| formula | symmetry | method | result |
|---|---|---|---|
| KBe4SbO7 | P63mc | r2SCAN meta-GGA | formation energy per atom -2.54 eV/atom |
| Bi2ZnMgBa | Pnma | HSE06 hybrid DFT | calculated bandgap energy 0.56 eV |
| VPbKO4 | Ama2 | r2SCAN meta-GGA | volume per atom 17.1 Å³/atom |
| I2O5 | Cc | r2SCAN+D4 | magnetization M 0.00 Bohr magnetons per atom |